WIr₂Zn (001) surface (space group P4/mmm), slab: large by the study of adsorption in HSE06 (starting from r²SCAN's structures) (remark: on one of two sides that nearly tie) → energy of adsorption of H₂O from the Heyd–Scuseria–Ernzerhof (HSE06) functional -0.37 eV, adsorption energy of H₂O relative to that of NH₃ at the HSE06 level 0.491 eV
Gd₂Zn₆Ge₃ (space group P-62m) by DFT-r2SCAN → compression modulus 88 GPa
InAl₇Si₁₆O₄₀(O₂)₄ (space group P1) by DFT-HSE06 → calculated Eg (with SOC) 5.44 eV
BiSnO₂Br (space group Cmcm) by r²SCAN+rVV10 → shear elastic modulus 30 GPa, Young's modulus of elasticity 77 GPa
Ta₇S₁₂ (space group C2/m) by r²SCAN+rVV10 (remark: the magnetic order is undecided) → total magnetic moment per atom 0.03 μB/atom
MgS (space group F-43m) by EOM-CCSD → F-centre mean absorption energy ⟨E_abs⟩ (EOM-CCSD) 3.24 eV, EOM-CCSD energy of the lowest component of the F-centre absorption band 3.24 eV, F-band splitting from EOM-CCSD 0.00 eV
Mg₅Pd₂ (space group P6₃/mmc) by DFT-r2SCAN → density 4.22 g/cm^3, energy relative to competing phases -4 meV per atom, cohesion energy 2.87 eV/atom, DOS(EF) 0.38 per eV per atom
Ru₂Pt (space group P6₃/mmc) by r²SCAN+rVV10 → compression modulus 316 GPa
TiGaSi (space group Cmcm) by DFT (LDA) → formation energy per atom -0.59 eV/atom
Ba₂NiReO₆ (space group Fm-3m) by DFT-r2SCAN → formation energy per atom -2.31 eV/atom
Ca₅Ga₂As₆ (101) surface (space group Pbam) by RPBE (remark: on (101), next to Ca) → ΔE‡(CO₂* dissociation, RPBE) 1.55 eV, DFT-RPBE transition state energy for dissociative chemisorption of CO₂ 0.17 eV, final-state energy EFS for CO₂ dissociation (adjacent fragments, RPBE) -0.15 eV
HfTaAs (space group Pnma), compare: mixture by RPBE → GGA-RPBE energy gap 0.00 eV
Ca₃MoO₆ (space group R-3) by TASK → calculated offset of the lowest direct gap above the band gap from the TASK meta-GGA 0.00 eV
ZnMnSnO₄ (110) surface (space group P4₁22) by r²SCAN+U → surface energy σ 1.15 J m-2
Sc₂AuZn (space group P4/mmm) by DFT-r2SCAN → formation energy per atom -0.65 eV/atom
Hf₆In₂N (10-10) surface (space group P-3m1) by DFT-r2SCAN → surface energy σ 1.58 J m-2
Ba (space group Im-3m), nonmagnetic calculation by DFT-r2SCAN → formation energy per atom 0.00 eV/atom
Hf2ZrN (space group Cmmm) by DFT-r2SCAN → density 10.88 g/cm^3, energy relative to competing phases 6 meV per atom, cohesion energy 6.88 eV/atom, DOS(EF) 0.40 per eV per atom
CeHf₃O₈ (1-12) surface (space group P-1) by DFT-r2SCAN → surface energy σ 1.15 J m-2
YPd₂Si (space group Pnma) by DFT-r2SCAN → cell volume per atom 17.5 Å3/atom
Cu₂MgSiSe₃S (space group Pmn2₁) by DFT-HSE06 → calculated direct gap Eg^dir 2.46 eV
Ag₂WO₄ (space group P-1) by DFT-r2SCAN → density 7.66 g/cm^3, energy relative to competing phases -12 meV per atom, cohesion energy 5.00 eV/atom [measured: Ag2WO4 (high-temperature, Pnn2): density 7.88 g/cm³]
Nb₃Te₂ (space group I4/mmm) by vdW-DF-cx → cell volume per atom 21.9 Å3/atom
Pt₆AlSn (113) surface (space group P4/mmm) by DFT-r2SCAN → electron work function 5.01 eV